Computed values

According to PBEsol, a (10-10)-oriented 2H-LiNbS₂ surface in P6₃/mmc (5.8 Å thick) has an electron affinity χ of 4.51 eV. At the LDA level, a (001) film of PbS (about 15 Å thick) shows an electron affinity χ of 3.89 eV.